Q: What does HSE06 give for the Ag_Ga defect in β-Ga2O3 (charge -1, spin 1/2, on the Ga site with 6 O at a mean 2.00 Å, about C1 symmetry, nucleus: Ga with 6 O at 1.95 to 2.10 Å, 3.14 Å from the atom with the most spin) (remark: the isotropic part lacks core polarization)?
A: The ⁶⁹Ga A-tensor eigenvalue of least magnitude is -19.7 MHz, the ⁶⁹Ga principal hyperfine coupling constant (second largest in magnitude) is -19.7 MHz and the ⁶⁹Ga principal hyperfine coupling constant (largest in magnitude) is -20.3 MHz.

Task: estimate the HSE06 result for an O_As-Si_Ga pair in zinc-blende GaAs (space group #216) (charge +1, spin 1/2, about C1 symmetry, nucleus: Ga with 4 As at 2.45 to 2.47 Å, 4.09 Å from the atom with the most spin) (remark: this charge is never the stable one; the isotropic part lacks core polarization).
Answer: A_iso(⁶⁹Ga) 106 MHz and axial hyperfine coupling constant b of ⁶⁹Ga (with A∥ = a + 2b) 4.74 MHz